Crystal	Symmetry	Case	Method	Remark	Result	measured
YBO3	Pm-3m, cubic	-	r2SCAN	-	calculated energy band gap 3.3 eV	-
WIrO6	P4/mmm, tetragonal	-1% equibiaxial strain in (100)	PBE	-	lattice parameter c 3.752 Å; crystal density 7.271 g/cm³; mean nearest-neighbour distance 1.885 Å; d_min(Ir–first shell) 1.876 Å; maximum first-shell bond length around iridium 1.894 Å; strain along the (100) plane normal 0.796 %	-
hcp Lu	-	+1% equibiaxial strain in (0001)	r2SCAN	-	strain along the (0001) plane normal -0.385 %	-
CuSiO3	Pmn21, orthorhombic	-	PBE	-	formation energy -1.7 eV/atom	-
InGa2Al3As6	P31m, trigonal	-	r2SCAN+D3(BJ)	-	bulk modulus 74 GPa	-
LaAgBiSb	P4/nmm	-	PW91	-	formation energy -0.7 eV/atom	-
Hf2TiCN2	Imm2, orthorhombic	-	PET-OMat-S (machine-learned potential)	-	bulk modulus 245 GPa	-
Ir6TaGeSi	P-6	-	PBEsol	-	crystal density 18.61 g/cm³; mean nearest-neighbour distance 2.571 Å; lattice parameter a 7.290 Å; lattice parameter c 2.782 Å; average distance from the Ir site to its first coordination shell 2.728 Å	-
MgO	P42/mnm, tetragonal	-	HSE06@PBE	-	calculated energy band gap 5.2 eV	MgO (phase not stated): band gap 7.8 eV (bulk value, approximate)
ordered Sn0.25Ge0.75Se	Pm, monoclinic	-	rev-vdW-DF2	-	effective mass of electrons 0.23 m_0	-
monoclinic Ga2O3	-	-	HSE06@PBE	-	calculated energy band gap 4.0 eV	band gap 4.8 eV (β, 298 K)
1T-TaSe2	-	pressure: 2 GPa	PBE+D3(BJ)	-	density of states within about 0.2 eV of the Fermi energy 0.464 states/eV per atom; average v_F 6.015 10⁵ m/s	-
ordered In0.5Al0.5N	P3m1, trigonal	[0001] axis strained uniaxially by +3%	PBE	doubtful	ε_∞ (isotropic average) 7.362	-
TiTa2Nb2N5	R-3m	-	r2SCAN	doubtful: it includes the strain energy of another functional's geometry	formation energy -1.2 eV/atom	-
TiVO4	-	sheet, -0.75% uniaxial strain in its plane, at right angles to a shortest lattice vector	PBE	-	net magnetic moment μ 0.2 μB/atom	-
Mg2Zn2S3Se	P3m1	+0.8% biaxial strain in the (0001) plane	PBEsol	-	lowest zone-centre optic mode frequency (negative when imaginary) 53.77 1/cm; ε_∞ (isotropic average) 5.283; directionally averaged long-wavelength refractive index 2.299	-